## a-InZnO (In:Zn = 1:2), O atom (of a hydroxyl; neighbours Zn at 2.02 Å (which has 4 O), In at 2.15 Å (6 O), In at 2.26 Å (6 O); H at 1.003 Å; 1.0 Å from the defect) at interstitial H (charge +1; as a hydroxyl; nearest metals Zn at 2.2 Å, Zn at 2.5 Å, In at 2.6 Å, In at 2.6 Å and In at 2.8 Å)
LAK on r2SCAN geometries results
remark: such values missed their lab check; a learned potential made the glass
oxygen-17 quadrupolar coupling C_Q: -4.58 MHz
η_Q: 0.32

## fluorinated bixbyite In2O3(111), with 3.4 F per nm², reaction In(tfac)* + F* + Htfac(g) → In(tfac)2* + HF(g) (tfac = trifluoroacetylacetonate) at a top In atom (originally bonded to 3 O and 3 F), 1.78 nm² cell
ωB97M-V//r2SCAN+rVV10 results
remark: not checked against measurements; a state may be metastable
ligand uptake energy (negative = exothermic): 0.23 eV

## amorphous In-Ga-Zn oxide (In:Ga:Zn = 5:1:6), O atom (bonded to 2 In and 1 Ga at 1.84 to 2.21 Å), defect-free, quenched sample 7
r²SCAN results
remark: such values missed their lab check; a learned potential made the glass
oxygen-17 quadrupolar coupling C_Q: -5.55 MHz
η_Q: 0.87

## H2/H-covered δ-Ni2Si(100) (b < a < c, Ni-terminated, 11.5 H/nm²), 1.05 nm² cell
r2SCAN+rVV10//rev-vdW-DF2 results
remark: the same calculation in rev-vdW-DF2 missed its lab check on clean surfaces
adsorption energy E_ads (negative = bound): -0.41 eV
adsorption energy relative to that on the clean surface (positive = destabilized): 0.32 eV

## chromium-doped Hf0.5Zr0.5O2 in the polar Pca2_1 phase, Cr on 12.5% of cation sites with compensating V_O on 3.12% of O sites, stress-free, one quasi-random Hf14Zr14Cr4O62 cell, uniform polarization reversal through the tetragonal structure
r²SCAN results
remark: not checked against measurements; the tetragonal structure is distorted
relative energy of the reversed state (initial state = 0, dopants not redistributed): 17.2 meV per formula unit
half of the polarisation reversal 2P_s along the c-axis: 40.2 μC/cm²

## dissociation of adsorbed MoO2I into adsorbed MoOI and O on Mo(111)
harmonic transition-state theory on r2SCAN+rVV10//rev-vdW-DF2 results
remark: the same calculation in rev-vdW-DF2 missed its lab check on barriers; a pose with a barely broken bond is lower
log10(k_f/s⁻¹) at 200 °C: 5.1
log10(k_f/s⁻¹) at 300 °C: 6.5
log10(k_f/s⁻¹) at 400 °C: 7.5

## cyclo[CH(SiCl)CHCHCHCH](ads) on HfSi(210) (Si-terminated, axis convention b < c < a)
rev-vdW-DF2 results
net charge of the adsorbed species by Bader analysis: -0.64 e
work function shift on adsorption at 1 adsorbate per 1.07 nm²: -0.26 eV
highest unscaled harmonic adsorbate frequency ω_max: 3134 cm-1

## Zr-Pt-Ga compound ZrPtGa [P-62m]
HSE results
remark: not checked against measurements; the lattice has imaginary phonons at 295 K in one or more functionals
product of bulk resistivity and electron mean free path for current along a, with constant mean free path: 548 ×10⁻¹⁶ Ω m²
(ρ₀λ)_c, constant mean free path: 9.62 ×10⁻¹⁶ Ω m²
(ρ₀λ)_avg, average over transport directions, constant mean free path: 27.9 ×10⁻¹⁶ Ω m²

## amorphous In-Ga-Zn oxide (In:Ga:Zn = 2:1:3), In atom (bonded to 6 O; 3.98 Å from the defect) at an O vacancy (charge +2; the missing O was bonded to 3 In and 1 Ga; nearest metals In at 2.2 Å, In at 2.3 Å, In at 2.5 Å, Ga at 2.6 Å and Ga at 3.1 Å)
r²SCAN results
remark: such values missed their lab check, which had only other elements; a learned potential made the glass
¹¹⁵In C_Q: 198 MHz
η_Q: 0.39

## a-In–Ga–Zn–O with cation ratio In:Ga:Zn = 1:3:2, 12 non-hydroxyl O atoms (those within 4 Å of the defect) at interstitial H (charge +1; as a hydroxyl; nearest metals Ga at 2.3 Å, Zn at 2.4 Å, Zn at 2.5 Å, Zn at 2.7 Å and Ga at 2.9 Å)
r²SCAN results
remark: not checked against measurements; a learned potential made the glass; includes a lasting rearrangement of the glass; without the cell's charged background, about 0.2 eV higher per unit of positive charge
average initial-state O 1s core-level binding energy shift relative to the same atoms in the defect-free structure: 0.11 eV

## O vacancy with added 2 H near the interface of La-doped HfO2/SiO2 on Si(001), 0.2 Å into the amorphous HfO2 from interface 2, the first interface of SiO2 with HfO2
HSE results
remark: one site in one model; the passivant doesn't stay bonded at the defect; its depth differs with its charge
net magnetic moment (spin only) in charge state +4: 0.00 μ_B

## bare θ-TaN(0001), ending in Ta, surface Ta atom (bonded to 3 N, and to 2 O and Cl of the adsorbate; level with the adsorbate-free surface's top heavy atom) beside reacted MoO2Cl2 (split into ClMo (on Ta), 2 × O (on Ta) and Cl (on Ta)), coverage 1.12 per nm²
r2SCAN on r2SCAN+rVV10 geometries results
remark: the surface is metastable, as it has a lower form; other products may be lower
initial-state Bader charge of Ta (no core hole): 1.76 e
Q_Bader of Ta (final state, incl. core-hole charge): 1.24 e

## cleavage of the Si–Cl bond in Si(SiH3)3–Cl (a cluster model of halogen-etched silicon) by HF in aqueous solution, no further explicit waters, etchant at 1 mol/L, direct path with no adduct
r2SCAN-D4/SMD//B3LYP-D4 results
remark: this method missed its lab check; the change with temperature is unreliable
log10 k (Eyring, per bond, k in s⁻¹, 80 °C, 1 M etchant): -9.7

## reaction SiH2I2* → SiHI2* + H* on Si-terminated NbSi2(10-12) precovered with 3.9 N(CH3)2 per nm², 1.53 nm² cell
harmonic transition-state theory on r2SCAN+rVV10//rev-vdW-DF2 results
remark: the same calculation in rev-vdW-DF2 missed its lab check on clean surfaces' barriers; an adsorbed state may be short-lived; it may split as it lands; the surface itself rearranges; the layer rearranges into a higher form than its reference, and a lower one may exist; only an estimate, as no saddle converged
log10(k_f/s⁻¹) at 200 °C: 9.4
log10(k_f/s⁻¹) at 300 °C: 9.9
log10(k_f/s⁻¹) at 400 °C: 10.2

## Si2H6 adsorbed on Si-terminated TaSi2(10-12) precovered with 7.9 Br per nm², 1.53 nm² cell
r2SCAN+rVV10//rev-vdW-DF2 results
remark: the same calculation in rev-vdW-DF2 missed its lab check on clean surfaces; the surface itself rearranges; it may split as it lands; an adsorbate has partly split; the layer has a lower arrangement that the search missed; may include a further rebuilding of the surface; it binds differently on the clean surface
adsorption energy relative to that on the clean surface (positive = destabilized): 1.29 eV

## Ga2O3 in the amorphous state, Ga atom (bonded to 5 O; 3.95 Å from the defect) at interstitial H (charge -1; as a hydroxyl; nearest metals Ga at 2.4 Å, Ga at 2.5 Å, Ga at 2.7 Å, Ga at 3.3 Å and Ga at 3.3 Å)
r²SCAN results
remark: not checked against measurements; a learned potential made the glass; metals trap two of the electrons; includes a lasting rearrangement of the glass; without the cell's charged background, about 0.2 eV higher per unit of positive charge; with the core hole its sign may differ
initial-state Ga 1s core-level binding energy shift relative to the Ga average in the defect-free film: -0.24 eV
initial-state Ga 1s core-level binding energy shift relative to the same atom in the defect-free structure: -0.30 eV

## gaseous Zr(NHtBu)(OMe)3⁻, doublet, anion of: (tert-butylamido)trimethoxozirconium
ωB97X-D3(BJ) results
remark: the ion is at best metastable
largest O–Zr–O bond angle: 159 degrees

## Ta_Zr in a-Zr41Si11N48, mean over sites
r²SCAN results
remark: not checked against measurements; a learned potential made the glass; sites were chosen for an easy hop of the host's atom
binding energy to a neighboring Zr vacancy (positive = attractive): 0.02 eV

## glassy phosphosilicate network of composition Si32P4O74 with 0.125 P atoms per Si, reaction P=O + H2 → P(H)-OH of one molecule with one P=O bond, at one 1.46 Å bond picked for a low transition state, with the attacked P bonded to 4 O, and the double bond's O to 1 P, before the molecule comes
r2SCAN+rVV10 results
remark: the glass is a bond-switching model
attacked-P Bader charge: 3.77 e
double-bond O Bader charge: -1.48 e

## hydroxylated HfO2(-111) of the monoclinic phase, with 2.3 terminal and 2.3 bridging OH groups per nm², reaction O-H* + GeF4 → O-GeF3* + HF (first ligand exchange), 1.31 nm² cell
transition-state theory on r2SCAN+rVV10 results
remark: this method missed its lab check on barriers; other bonds change too; the products lie above the transition state
log10 surface reaction rate constant (s⁻¹, from the adsorbed state, 100 °C): -4.0
log10 surface reaction rate constant (s⁻¹, from the adsorbed state, 200 °C): -0.6
log10 surface reaction rate constant (s⁻¹, from the adsorbed state, 300 °C): 1.6
log10 surface reaction rate constant (s⁻¹, from the adsorbed state, 400 °C): 3.1

## theta-alumina, Hf–vacancy complex (Hf_{Al}–V_{Al}), charge -1, spin 1/2, on the Al site with 4 O at a mean 1.77 Å and the Al site with 6 O at a mean 1.93 Å, about Cs symmetry, nucleus: Al with 4 O at 1.75 to 1.79 Å, 4.33 Å from the atom with the most spin, mean of 2 alike
r2SCAN on HSE06 geometries results
remark: the isotropic part lacks core polarization
isotropic component of the aluminum-27 hyperfine interaction: 0.86 MHz
axial part b of the aluminum-27 hyperfine interaction (A∥ = A_iso + 2b): 0.38 MHz

## Au(PCl3)Cl crystal, molecular crystal, space group P21/c, 4 formula units per primitive cell
rev-vdW-DF2 results
remark: this method missed its lab check on differences between like compounds; probably too high, as the crystal has no thermal expansion or disorder
entropy change on sublimation at 298 K and 1 bar: 184 J/(mol K)

## Nb2O5 in the amorphous state, reaction Nb-O + CH3OH → Nb-OCH3 + H-O of one molecule with one Nb-O bond, at one 1.83 Å bond picked as typical, with the attacked Nb bonded to 5 O, and the leaving O to 2 Nb at an angle of 136° to the bond
PBE0-D3(BJ) on r2SCAN+rVV10 geometries results
remark: a learned potential made the glass
calculated band gap at Γ of the host cell before the molecule is added: 5.09 eV
calculated cell bandgap at the Γ point with the molecule adjacent, prior to reaction: 4.99 eV

## the gas-phase dissociative ionization e⁻ + MoO2Cl2(thf) → MoO2Cl2 + THF⁺ + 2 e⁻, thf: tetrahydrofuran
r2SCAN-D4//ωB97X-D3(BJ) results
remark: not checked against measurements
minimum energy thermochemically required for the reaction at 0 K: 9.45 eV

## Ru at the coherent interface of Ir(111) with Ru(0001), one solute atom per 0.77 nm², matched at 1:1 surface cells, rotated by 0°, Ru strained by 0.5% and 0.5%
RPBE results
remark: not checked against measurements; an idealized interface, with no sites tried inside the Ru
ΔE_seg for the most stable segregation site, bulk Ir substitutional reference (negative = attractive): 0.05 eV

## (101) surface of α-cristobalite SiO2 with 4.9 Q³ silanols/nm², band of the skeletal bend at N bonded to two C and Hf (mixed with the rock of CH3 bonded to C; the highest in wavenumber of 3 such; one mode per cell) at the reacting site after the step O-H* + Hf(NEt2)4 → O-Hf(NEt2)3* + HNEt2, 1.6 nm² cell
r2SCAN+rVV10 results
remark: the product may have lower forms
assigned motion's contribution to the vibrational band: 32 %

## H-passivated Ge(001)-(2×1), reaction AsH3(g) + H* → AsH2* + H2(g) (exchange with a surface group; the two bonds swap partners) at a surface Ge atom, 2.56 nm² cell
ωB97M-V//r2SCAN+rVV10 results
remark: not checked against measurements
E_a (relative to the adsorbed state): 2.36 eV
E_TS − E(separated reactants): 2.09 eV
activation energy of the reverse reaction starting from the adsorbed products: 2.58 eV
effective energy barrier including the desorption step (largest climb from any state to any later state): 2.36 eV

## free-standing (111) slab of nonpolar orthorhombic (Pbcn) ZrO2 with 5 cation layers, indexed on a 5.0 × 5.6 × 5.2 Å cell, with 1 HF taken up on each face per 48 Å² cell
r2SCAN+rVV10 results
remark: not checked against measurements; the Pbcn crystal isn't quite a minimum; it may have no barrier to the lower form; sensitive to the arrangement of H; only metastable
avg. O bond length (O CN = 4, higher-E_vac side): 2.24 Å
mean Bader charge q_B of oxygen with 4 cation neighbours at the face where the vacuum level is higher: -1.35 e
average cation–OH bond length for OH coordinated to 2 cations on the higher-vacuum-level face: 2.19 Å
average partial charge (Bader) on OH attached to 2 cations on the face where the vacuum level is higher: -0.69 e

## anatase-phase TiO2/SnO2 superlattice with (100) interfaces, 2 and 2 cation planes in turn, stress-free, space group Pmna, the ideal anatase cell's axes
GGA-PBEsol results
remark: the same calculation in PBEsol on the r2SCAN+rVV10 structure missed its lab check
ion-clamped dielectric constant in the a direction: 5.08
electronic dielectric constant ε_∞ along b: 4.99
optical-frequency dielectric constant for E ∥ c: 5.08

## intermediate in the aqueous cleavage of the Si-C bond of Si(OH)F2-CH2SiH3 (a cluster model of SiC or SiCO) by F⁻ with NH4⁺, 3 further explicit waters, etchant at 1 mol/L, its parts already together, associative path; at this point: adduct
B3LYP-D4/C-PCM results
Si(central)–C(leaving) bond length: 1.867 Å

## sodium chloride [Fm-3m], in tension along [111], other stresses relaxed
r²SCAN results
remark: past the first instability in r2SCAN
stored elastic energy at 22.5% elongation: 124.0 meV/atom
stored elastic energy at 25% elongation: 151.8 meV/atom
stored elastic energy at 27.5% elongation: 181.8 meV/atom
stored elastic energy at 30% elongation: 214.1 meV/atom
stored elastic energy at 32.5% elongation: 248.3 meV/atom
stored elastic energy at 35% elongation: 284.3 meV/atom

## beta-silicon nitride [P6_3/m], P–Ti complex (P_{Si}–Ti_{Si}), charge 0, spin 1/2, about C1 symmetry, nucleus: P with 4 N at 1.58 to 1.67 Å, part of the defect, 3.01 Å from the atom with the most spin
r2SCAN on HSE06 geometries results
remark: the isotropic part lacks core polarization
³¹P Fermi contact hyperfine constant: 162 MHz
dipolar ³¹P hyperfine coupling T (A∥ = A_iso + 2T): 6.36 MHz